First-principles data

In the lab, La1 P1 Rh1 (I41md) shows a band gap of 0 eV (a metal, no gap). With MS-PBEl, we obtain for La1 P1 Rh1 [I4<sub>1</sub>md, #109] a calculated band gap E<sub>g</sub> of 0.00 eV.

Calculations on CoCrAs2 [Pmn21] with MACE-MPA-0 (machine-learned potential) yield an atomic volume of 14.4 Å^3/atom.

Calculations on N1 Ti2 [P-31m, #162] with r²SCAN+D3(BJ) yield a density of states within about 0.2 eV of the Fermi energy of 0.744 states/eV per atom.

With PBEsol, we obtain for N4 Sn1 Y2 Zn1 [Pm, #6] an atomic volume of 15.5 Å^3/atom.